First-principles data

When tetragonal diarsenic pentoxide (absolute temperature 600 K) is calculated with r²SCAN, the a-axis κ_ph within one 100 nm crystallite is 1.6 W m-1 K-1, the lattice contribution to the thermal conductivity along b within one grain of size 100 nm is 1.6 W m-1 K-1 and the intragranular κ_lat along the c axis (grain size 100 nm) is 3.9 W m-1 K-1. We ran r²SCAN on TcO2 (P21/c) (at 300 K) and found that its a-axis κ_ph within one 100 nm crystallite is 15 W m-1 K-1, its lattice contribution to the thermal conductivity along b within one grain of size 100 nm is 18 W m-1 K-1 and its intragranular κ_lat along the c axis (grain size 100 nm) is 16 W m-1 K-1. We ran r2SCAN+U on Cr1 F6 W1 (R-3) (absolute temperature 300 K) and found that its a-axis κ_ph within one 100 nm crystallite is 5.7 W m-1 K-1, its lattice contribution to the thermal conductivity along b within one grain of size 100 nm is 5.7 W m-1 K-1 and its intragranular κ_lat along the c axis (grain size 100 nm) is 7.5 W m-1 K-1. When B1 In1 S2 (R-3m) (absolute temperature 300 K) is calculated with r²SCAN, the a-axis κ_ph within one 100 nm crystallite is 0.89 W m-1 K-1, the lattice contribution to the thermal conductivity along b within one grain of size 100 nm is 0.89 W m-1 K-1 and the intragranular κ_lat along the c axis (grain size 100 nm) is 0.22 W m-1 K-1. We ran r2SCAN+U on Ca2 O8 V3 (P6₃) (absolute temperature 300 K) and found that its a-axis κ_ph within one 100 nm crystallite is 3.0 W m-1 K-1, its lattice contribution to the thermal conductivity along b within one grain of size 100 nm is 3.0 W m-1 K-1 and its intragranular κ_lat along the c axis (grain size 100 nm) is 1.9 W m-1 K-1. We ran r²SCAN on O6 Pr1 Sb1 Sr2 (P2₁/c) (absolute temperature 300 K) and found that its a-axis κ_ph within one 100 nm crystallite is 1.9 W m-1 K-1, its lattice contribution to the thermal conductivity along b within one grain of size 100 nm is 1.9 W m-1 K-1 and its intragranular κ_lat along the c axis (grain size 100 nm) is 1.8 W m-1 K-1. When Ge1 La1 S3 (P2₁/c) (absolute temperature 600 K) is calculated with r²SCAN, the a-axis κ_ph within one 100 nm crystallite is 0.64 W m-1 K-1, the lattice contribution to the thermal conductivity along b within one grain of size 100 nm is 0.75 W m-1 K-1 and the intragranular κ_lat along the c axis (grain size 100 nm) is 0.65 W m-1 K-1. When Ca6SeS5 (C2/m) (at 300 K) is calculated with r²SCAN, the a-axis κ_ph within one 100 nm crystallite is 6.3 W m-1 K-1, the lattice contribution to the thermal conductivity along b within one grain of size 100 nm is 5.7 W m-1 K-1 and the intragranular κ_lat along the c axis (grain size 100 nm) is 6.5 W m-1 K-1.